Computed values

GaSb [F-43m], recoiling Sb atom, bonded to 4 Ga, 144-atom cell at 0 K, kicked about 3° off [111], 68° from pointing at a bonded neighbour, on a line that passes 2.3 Å from the Ga atom 4.5 Å ahead, one trajectory after a recoil of 11.9 eV by r²SCAN molecular dynamics => potential energy over the perfect crystal's (at 865.92 fs) 7.97 eV
BN [F-43m], PKA on the N sublattice, one 29.7 eV recoil event along [1 0.08 0.09] in a 184-atom cell at 0 K, 4-fold coordinated by B, launched 55° from the vector to a bonded neighbour, initial line of flight passing 0.5 Å from the N atom 3.6 Å ahead by r²SCAN molecular dynamics => potential energy over the perfect crystal's (at 2.78 fs) 4.96 eV, potential energy over the perfect crystal's (at 3.92 fs) 8.29 eV, potential energy over the perfect crystal's (at 5.13 fs) 11.50 eV, potential energy over the perfect crystal's (at 7.83 fs) 16.58 eV, potential energy over the perfect crystal's (at 12.08 fs) 20.69 eV, potential energy over the perfect crystal's (at 17.92 fs) 22.89 eV